Simulation summary

Q: What does HSE06, of the electrons alone, at long wavelengths give for In4AsP3 (Amm2)?
A: The double refraction is 0.005 and the refractive index is 3.115.

Task: estimate the a thermal average over PBEsol's bands (fitted to HSE06's, with spin-orbit coupling) result for Al3CuP2Te2 (P-4m2) (remark: not converged).
Answer: conductivity effective mass of holes from the HSE06 band structure 0.609 m0

Task: estimate the r²SCAN result for InNi6Ta (P63/mmc).
Answer: modulus of rigidity (G) 94 GPa and Young's modulus E 246 GPa

Q: What does r²SCAN give for FeSn2 (P6222)?
A: The modulus of rigidity (G) is 44 GPa and the Young's modulus E is 110 GPa.

Q: What does r²SCAN give for a (11-21)-oriented surface of RuScGe (P-62m)?
A: The surface energy γ is 1.8 J m-2.

Q: What does r²SCAN give for CdAgZr2 (P4mm)?
A: The bulk modulus B is 94 GPa.

Q: What does Boltzmann equation in r2SCAN+rVV10, with Se's mass set to 32.1 give for La3ScSe6 (R-3) (temperature: 300, mass of: Se, mass: 32.1)?
A: The relative coherence contribution to the lattice thermal conductivity at room temperature (BTE, r2SCAN, one element's mass changed) is 8.54 %, the four-phonon contribution to the total scattering rate of heat-carrying phonons at room temperature with one element's mass modified (BTE, r2SCAN) is 5.8 %, the mean free path above which phonons carry half of the heat at room temperature (Boltzmann transport equation, r²SCAN, altered mass for one element) is 75.3 nm, the lattice thermal conductivity along the a axis at room temperature from the Boltzmann transport equation in r2SCAN with the atomic mass of one element changed is 2.49 W/m-K, the κ_l,b (300 K, BTE, r2SCAN, mass substitution on one element) is 2.49 W/m-K and the c-axis lattice thermal conductivity at room temperature from the Boltzmann transport equation in r2SCAN with the atomic mass of one element altered is 1.70 W/m-K.

Q: What does Boltzmann equation in the hybrid HSE06 give for AlZn2AgTe4 (I-42m) (temperature: 300)?
A: The mean phonon thermal conductivity at room temperature from Boltzmann transport with the HSE06 hybrid functional is 4.85 W/m-K, the smallest principal value of the HSE06 BTE lattice thermal conductivity tensor at room temperature is 4.66 W/m-K, the anisotropy factor κ_lat(max)/κ_lat(min) at room temperature from the BTE with the HSE06 hybrid functional is 1.06, the HSE06 mean relative line width of the phonon modes at room temperature from the Peierls-Boltzmann equation is 1.31 % and the HSE06 BTE fraction of phonon thermal conductivity arising from intermode tunneling at room temperature is 1.58 %.

Q: What does Boltzmann equation in r2SCAN, with Cd's mass set to 300 give for Cd3BeTe4 (I-42m) (temperature: 300, mass of: Cd, mass: 300.0)?
A: The relative coherence contribution to the lattice thermal conductivity at room temperature (BTE, r2SCAN, one element's mass changed) is 1.73 %, the four-phonon contribution to the total scattering rate of heat-carrying phonons at room temperature with one element's mass modified (BTE, r2SCAN) is 16.3 %, the mean free path above which phonons carry half of the heat at room temperature (Boltzmann transport equation, r²SCAN, altered mass for one element) is 191.8 nm, the lattice thermal conductivity along the a axis at room temperature from the Boltzmann transport equation in r2SCAN with the atomic mass of one element changed is 2.84 W/m-K, the κ_l,b (300 K, BTE, r2SCAN, mass substitution on one element) is 2.84 W/m-K and the c-axis lattice thermal conductivity at room temperature from the Boltzmann transport equation in r2SCAN with the atomic mass of one element altered is 2.49 W/m-K.

Q: What does r²SCAN give for the (001) surface of Sc5Ag3 (P4/mmm)?
A: The surface energy γ is 1.3 J m-2.

Task: estimate the r2SCAN, an upper bound result for BeCdSe2 (Pna21).
Answer: ferroelectric switching barrier 206.5 meV per atom

Task: estimate the AMSET without the carriers' screening of phonons (r2SCAN's bands fitted to HSE06's, with spin-orbit coupling) result for CaSr2BN3 (P4/mmm).
Answer: p-type carrier mobility at 900 K computed with AMSET 2 cm² V⁻¹ s⁻¹, AMSET power factor S²σ at optimal hole doping at 900 K 3.9 μW/(cm K²), S (AMSET, p = 10¹⁹ cm⁻³, T = 900 K) 493 uV/K, ZT_max (p-type, T = 900 K, κ_ph assumed) 0.30, hole drift mobility along the second-best axis at T = 900 K from AMSET 3 cm² V⁻¹ s⁻¹ and Fröhlich scattering rate for holes in the pristine material at 900 K 964.3 per ps